Simulation summary

At the r2SCAN+rVV10 level, Ba₅Zr₂Ti₂NbN₁₀ (space group #75) (wavelength: 1550, thickness: 10) shows a CIELAB a* of -3, a CIELAB b* of -6, a metric chroma (C*) of 6, a solar absorptivity of a planar surface of 76 %, a visible light transmission (VLT) at 10 nm film thickness of 77 % and a width of the energy window where the principal components of Re ε differ in sign of 0.38 eV.

According to r2SCAN, LiPo₄Te₃ (space group #152) (wavelength: 633, thickness: 10) has a CIELAB a* of 0.00, a CIELAB b* of 1, a metric chroma (C*) of 1, a solar absorptivity of a planar surface of 7 %, a visible light transmission (VLT) at 10 nm film thickness of 39 % and a width of the energy window where the principal components of Re ε differ in sign of 0.00 eV.

According to PBEsol, Sc₂₀Zr₇N₂₆ (space group #160) (wavelength: 555, thickness: 200) has a CIELAB a* of 2, a CIELAB b* of -21, a metric chroma (C*) of 22, a solar absorptivity of a planar surface of 51 %, a visible light transmission (VLT) at 200 nm film thickness of 7 % and a width of the energy window where the principal components of Re ε differ in sign of 0.00 eV.

At the r2SCAN+rVV10 level, Nd2MnTe7 (space group Cmcm) (wavelength: 633, thickness: 10) shows a CIELAB a* of 26, a CIELAB b* of -3, a metric chroma (C*) of 27, a solar absorptivity of a planar surface of 47 %, a visible light transmission (VLT) at 10 nm film thickness of 71 % and a width of the energy window where the principal components of Re ε differ in sign of 1.76 eV.